{"formula": "Cu2PdNi", "sg": "Pmmn", "xc": "r2SCAN", "formation energy from the elements [eV per atom]": 0.01}
{"formula": "Zr12IrIn3", "sg": "P4/mmm", "xc": "r2SCAN", "DOS(EF) (with SOC) [per eV per atom]": 0.95}
{"formula": "AlNbTi2B8", "sg": "P6/mmm", "xc": "r2SCAN", "Ti 3d partial density of states at the Fermi level per eV per Ti atom": 0.65, "Nb 4d partial density of states at the Fermi level per eV per Nb atom": 0.65, "Al 3p partial density of states at the Fermi level per eV per Al atom": 0.020, "B 2p partial density of states at the Fermi level per eV per B atom": 0.070}
{"formula": "Ti4SiN2S", "sg": "P-6m2", "xc": "r2SCAN", "C_abs/V of a small sphere in water (400–700 nm) [μm²/μm³]": 19, "C_abs/V of a small sphere in water (700–1350 nm) [μm²/μm³]": 5.0}
{"formula": "CoGd7I12", "sg": "P1", "xc": "r2SCAN+rVV10", "theoretical E_gap [eV]": 0.11}
{"formula": "NpAsS", "sg": "P21/m", "xc": "r2SCAN", "zz component of the As electric-field-gradient tensor in its principal axis system [×10²¹ V/m²]": -30.3, "electric field gradient asymmetry η at the arsenic nucleus": 0.20, "magnitude of e²qQ/h at the As site [MHz]": 228, "highest NQR transition frequency for As [MHz]": 115, "zz component of the S electric-field-gradient tensor in its principal axis system [×10²¹ V/m²]": -1.75, "electric field gradient asymmetry η at the sulfur nucleus": 0.08}
{"formula": "Y2Sn5", "sg": "Pmmn", "case": "119Sn Mössbauer spectrum", "xc": "r2SCAN", "site-averaged isomer shift δIS (CaSnO3 or SnO2 reference) [mm/s]": 2.18}
{"formula": "PaK2F6", "sg": "P42/mnm", "xc": "r2SCAN shifted to the HSE06 gap", "long-wavelength limit of the optical refractive index n∞": 1.40, "electronic part of the relative permittivity (εel)": 1.97, "n at 589 nm": 1.41, "static electronic birefringence": 0.015, "Δn at 589 nm": 0.015, "Vd": 63}
{"formula": "ZrMgTeO6", "sg": "P-31c", "xc": "r2SCAN", "oxygen 2p occupation number per atom": 5.0, "band center ε_2p − E_VBM of occupied O states [eV]": -2.17}
{"formula": "Sr5As3H", "sg": "P63/mcm", "xc": "r2SCAN+rVV10", "electron effective mass m* [m_e]": 0.80}
{"formula": "Pt3ScLa2Si4", "sg": "P-4m2", "xc": "r2SCAN", "average QTAIM atomic volume of La [Å3]": 20.9, "average QTAIM atomic volume of Sc [Å3]": 11.1, "average QTAIM atomic volume of Pt [Å3]": 25.2, "average QTAIM atomic volume of Si [Å3]": 16.0}
{"formula": "LaAu2", "sg": "I41/amd", "xc": "r2SCAN", "formation energy from the elements [eV per atom]": -0.84}
{"formula": "FeMnSi4", "sg": "P4/mmm", "xc": "r2SCAN with spin–orbit coupling", "magnetocrystalline anisotropy K [MJ/m³]": -0.29, "E_MCA [meV per magnetic atom]": -0.13, "magnetization due to electron spin [T]": 0.14}
{"formula": "SnPd3Sc2", "sg": "P-3m1", "xc": "r2SCAN", "K0 [GPa]": 130}
{"formula": "Zn2PtPd", "sg": "P4/mmm", "xc": "r2SCAN", "mean net atomic charge of Pd from Bader analysis [e]": -0.46, "mean net atomic charge of Pt from Bader analysis [e]": -0.69, "mean net atomic charge of Zn from Bader analysis [e]": 0.57}
{"formula": "SnSiP", "sg": "Cmcm", "xc": "r2SCAN+rVV10", "interband imaginary permittivity ε″ at 0.5 eV": 5.6, "interband imaginary permittivity ε″ at 0.75 eV": 4.4, "interband imaginary permittivity ε″ at 1 eV": 7.4, "interband imaginary permittivity ε″ at 1.25 eV": 11, "interband imaginary permittivity ε″ at 1.5 eV": 16, "interband imaginary permittivity ε″ at 2 eV": 17}